First-principles data

[r2SCAN] MgSrGe₂ (Pnma): net magnetic moment μ = 0.00 μB per atom
[r²SCAN+rVV10] ordered In₀.₅Ga₁.₅S₃ (P2₁): net magnetic moment μ = 0.00 μB per atom
[HSE06+D3] C₂₈H₂O₁₀N₂₈S₄ (P-1): net magnetic moment μ = 0.00 μB per atom
[r²SCAN+rVV10] Ge2Te (Pmma): net magnetic moment μ = 0.00 μB per atom
[r2SCAN] Ag₄TeO₅ (I4/m): net magnetic moment μ = 0.00 μB per atom
[r2SCAN] Al₂Fe₃ (I4₁/amd): net magnetic moment μ = 0.00 μB per atom
[r2SCAN] AlFe₂Y₂ (Immm): net magnetic moment μ = 0.00 μB per atom
[r²SCAN+D4] TeS2 (P2/c): net magnetic moment μ = 0.00 μB per atom
[r²SCAN+rVV10] YPSe3 (P21): net magnetic moment μ = 0.00 μB per atom
[r2SCAN] HfMnN₂ (Pna2₁): net magnetic moment μ = 0.00 μB per atom
[HSE06] potassium ferrite (Pna2₁): net magnetic moment μ = 0.00 μB per atom
[r2SCAN] BiGeSbO₆ (P312): net magnetic moment μ = 0.00 μB per atom
[r2SCAN] Ti₂Mn₂BiSr₃O₁₂ (Cc): net magnetic moment μ = 0.35 μB per atom
[r2SCAN] Al₇O₂F₁₇ (C2/c): net magnetic moment μ = 0.00 μB per atom
[r²SCAN+U] FeCo₂SbO₆ (Pna2₁): net magnetic moment μ = 0.00 μB per atom
[r²SCAN+rVV10] IrO2 (Pbcn): net magnetic moment μ = 0.00 μB per atom